{"compound": "Ba2CaPd3O6", "space_group": "Fmmm", "system": "(111) surface, ending in O over CaPdO", "method": "r2SCAN", "specific surface energy [J/m²]": 0.96}
{"compound": "C40 TaSi2", "space_group": "P6222", "system": "(10-11) surface, ending in half a plane of Si over Si", "method": "r2SCAN", "specific surface energy [J/m²]": 1.99}
{"compound": "Li5In4", "space_group": "P-3m1", "system": "(10-10) surface, ending in Li2In over LiIn2", "method": "r2SCAN", "specific surface energy [J/m²]": 0.70}
{"compound": "Mg3 Pt1", "space_group": "P6_3/mmc", "system": "(0001)-oriented surface, Mg termination above MgPt", "method": "r2SCAN", "specific surface energy [J/m²]": 0.92}
{"compound": "L10 FePd", "system": "(101)-oriented surface, FePd termination above FePd", "method": "r2SCAN", "specific surface energy [J/m²]": 1.79}
{"compound": "cubic Cs3Sb", "system": "(100)-oriented surface, half a plane of Cs termination above CsSb", "method": "r²SCAN+rVV10", "remark": "The ionisation energy lies outside the usual range, so it may be wrong", "specific surface energy [J/m²]": 0.34}
{"compound": "H3 La3 O8 V1", "space_group": "P2_1/m", "system": "(001)-oriented surface, 2 O termination above OH3", "method": "r²SCAN+U", "specific surface energy [J/m²]": 0.60}
{"compound": "Al2 O1 Si1", "space_group": "I-42d", "system": "(001)-oriented surface, half a plane of Al termination above SiO", "method": "r2SCAN", "specific surface energy [J/m²]": 0.57}
{"compound": "B4 Dy1 Mn1", "space_group": "Pbam", "system": "(010)-oriented surface, 2 B termination above Dy", "method": "r2SCAN", "specific surface energy [J/m²]": 2.92}
{"compound": "hcp Sc", "space_group": "P63/mmc", "system": "(10-11) surface, ending in Sc over Sc", "method": "r2SCAN", "specific surface energy [J/m²]": 1.27}
{"compound": "Ba1 O1 S1 Zn1", "space_group": "Cmcm", "system": "(010)-oriented surface, S termination above Ba", "method": "r2SCAN", "specific surface energy [J/m²]": 0.51}
{"compound": "Ti3VTe8", "space_group": "R-3m", "system": "(0001) surface, ending in 4 Te over Ti3V", "method": "r²SCAN+rVV10", "specific surface energy [J/m²]": 0.17}
{"compound": "Cu1 S2 Y1", "space_group": "Pnma", "system": "(001)-oriented surface, Cu termination above half a plane of S and 2 Y", "method": "r2SCAN", "specific surface energy [J/m²]": 0.56}
{"compound": "N1 Ti2 Zr1", "space_group": "Cmmm", "system": "(010)-oriented surface, Ti termination above ZrN", "method": "r2SCAN", "specific surface energy [J/m²]": 2.55}
{"compound": "TbCr4Al8", "space_group": "I4/mmm", "system": "(110) surface, ending in half a plane of Cr over 2 Al", "method": "r2SCAN", "specific surface energy [J/m²]": 1.78}
{"compound": "Ba2Cd(HPO4)2(H2PO4)2", "space_group": "P21/c", "system": "(100) surface, ending in HO (out of HO2) over H, half a plane of O, half a plane of O, P, O (out of HO2) and H", "method": "r2SCAN", "specific surface energy [J/m²]": 0.51}
{"compound": "Mn1 Pd2", "space_group": "Pnma", "system": "(100)-oriented surface, Pd termination above MnPd", "method": "r2SCAN", "specific surface energy [J/m²]": 1.73}
{"compound": "HoOF", "space_group": "R-3m", "system": "(0001) surface, ending in F over Ho", "method": "r2SCAN", "specific surface energy [J/m²]": 0.55}
{"compound": "C18H30CdN4O6S2", "space_group": "P-1", "system": "(110)-oriented surface, H (out of C3H) termination above H, H (out of CNH), C (out of CH), H, half a plane of H, H (out of CH), CN (out of CNH), CH, 2 H, OH3, 3 C (out of C3H) and C", "method": "r²SCAN+rVV10", "specific surface energy [J/m²]": 0.16}
{"compound": "La2W3O12", "space_group": "C2/c", "system": "(11-1) surface, ending in half a plane of O over O, O, WO, half a plane of O and La", "method": "r2SCAN", "specific surface energy [J/m²]": 0.53}
{"compound": "Ag1 Al1 S4 Zn2", "space_group": "I-42m", "system": "(001)-oriented surface, half a plane of Zn termination above 2 S", "method": "r2SCAN", "specific surface energy [J/m²]": 0.63}
{"compound": "Ag2 Ba1 Mg5", "space_group": "Immm", "system": "(103)-oriented surface, Ag termination above BaMg5", "method": "r2SCAN", "specific surface energy [J/m²]": 0.61}
{"compound": "Ba1 Ni1 S3 Zr1", "space_group": "Cmcm", "system": "(100)-oriented surface, Ba1 Ni1 S3 Zr1 termination above Ba1 Ni1 S3 Zr1", "method": "r2SCAN", "specific surface energy [J/m²]": 0.80}
{"compound": "6H-perovskite Ba3InRu2O9", "system": "(10-10)-oriented surface, half a plane of Ba2In2 termination above O", "method": "r2SCAN", "specific surface energy [J/m²]": 0.95}
{"compound": "La1 O8 P2 V1", "space_group": "C2", "system": "(101)-oriented surface, 4 O termination above P", "method": "r²SCAN+U", "specific surface energy [J/m²]": 0.81}
{"compound": "B4 Ba1 O12 Sb2", "space_group": "C2/c", "system": "(010)-oriented surface, 2 O termination above Ba (out of BaB2), 2 B (out of BaB2), 2 O and 2 O", "method": "r2SCAN", "specific surface energy [J/m²]": 1.39}
{"compound": "Dy1 O6 Ru1 Sr2", "space_group": "P2_1/c", "system": "(10-1)-oriented surface, O termination above O and O", "method": "r2SCAN", "specific surface energy [J/m²]": 1.34}
{"compound": "Ge1 S1 Sc2", "space_group": "R-3m", "system": "(10-11)-oriented surface, half a plane of S termination above Sc", "method": "r2SCAN", "specific surface energy [J/m²]": 1.26}
{"compound": "O2 Sr1", "space_group": "C2/c", "system": "(10-1)-oriented surface, O termination above Sr", "method": "r2SCAN", "specific surface energy [J/m²]": 0.49}
{"compound": "CrV2S4", "space_group": "C2/m", "system": "(110) surface, ending in S over V", "method": "r2SCAN", "specific surface energy [J/m²]": 0.93}
{"compound": "Cu2 Mg7 O9", "space_group": "P-1", "system": "(023)-oriented surface, Cu2 Mg7 O9 termination above Cu2 Mg7 O9", "method": "r2SCAN", "specific surface energy [J/m²]": 1.06}
{"compound": "Co1 Ge1 Te1", "space_group": "Pbca", "system": "(010)-oriented surface, Ge termination above Co", "method": "r2SCAN", "specific surface energy [J/m²]": 0.88}